compound & space group & case & method & remark & result \\
\hline
cubic SnAg$_4$Eu & #216 & - & r²SCAN & - & density of states within about 0.2 eV of the Fermi level 0.512 states/eV per atom; spin polarisation near the Fermi level 88.78 %; largest spin moment on one atom 6.520 μB \\
rhombohedral Sr$_2$SiGeH$_{12}$ & #166 & - & HSE & - & volume 10 Å³/atom \\
α-TeO2 & P41212 & - & HSE & doubtful: two programs disagree under PBEsol & mean distance to the nearest neighbour 1.870 Å; shortest distance from O to its first shell of neighbours 1.870 Å \\
V2OF5 & C2 & -1.2% biaxial strain in the (001) plane & r²SCAN & doubtful: the cells may be in different spin or electronic states, so their differences needn't come from the stated change & density of states within about 0.2 eV of the Fermi level 0.303 states/eV per atom; energy relative to the unstrained cell -1.366 meV/atom; mean in-plane stress, positive in tension -0.333 GPa \\